Calculated properties

Crystal  Space group  System  Theory  Result
ordered Al$_2$Sn$_{0.5}$Si$_{0.5}$O$_5$  No. 38  -  r2SCAN  volume 10.1 Å³ per atom
Co$_2$Pd$_2$Mn  No. 160  ε$_{biax}$ = -2.4% in the (0001) plane  PBEsol  calculated band gap 0.00 eV